DFT results

HSE06 on r2SCAN geometries predicts that an O atom (bonded to 3 In and 1 Zn; 2.78 Å from the defect) at interstitial H (charge +1; as a hydroxyl; nearest metals In at 2.5 Å, Zn at 2.5 Å, Zn at 2.7 Å, Zn at 2.7 Å and In at 2.7 Å) in amorphous InGaZnO4 (cooled at 270 K/ps) (remark: such values missed their lab check; a learned potential made the glass) has a ¹⁷O NMR quadrupolar coupling parameter C_Q of 2.82 MHz. LAK on r2SCAN geometries predicts that an O atom (bonded to 3 In; to 3 In and 1 Ga without the defect; 3.95 Å from the defect) at an O vacancy (charge 0; the missing O was bonded to 3 In and 1 Ga; nearest metals In at 1.7 Å, In at 2.0 Å, Ga at 2.2 Å, In at 2.7 Å and Ga at 3.3 Å) in non-crystalline In-Ga oxide of metal composition In:Ga = 2:1 (remark: such values missed their lab check; a learned potential made the glass; includes a lasting rearrangement of the glass) has a ¹⁷O NMR quadrupolar coupling parameter C_Q of -1.46 MHz. DFT-r2SCAN gives an O atom (bonded to 1 In, 1 Ga and 2 Zn at 1.91 to 2.20 Å) in amorphous oxide with a metal composition of In:Ga:Zn = 1:3:6 (undefected host, quenched structure no. 1) (remark: such values missed their lab check; a learned potential made the glass) a ¹⁷O NMR quadrupolar coupling parameter C_Q of 1.84 MHz and an electric field gradient asymmetry parameter of 0.22. HSE06 on r2SCAN geometries predicts that an O atom (bonded to 2 Ga and 2 Zn at 1.87 to 2.07 Å) in amorphous oxide with a metal composition of In:Ga:Zn = 1:1:2 (undefected host, quenched structure no. 6) (remark: such values missed their lab check; a learned potential made the glass) has a ¹⁷O NMR quadrupolar coupling parameter C_Q of -3.63 MHz.